{"compound": "GaAlO3", "space_group": "R-3", "method": "MACE-MPA-0 (machine-learned potential)", "formation enthalpy [eV atom⁻¹]": -2.56}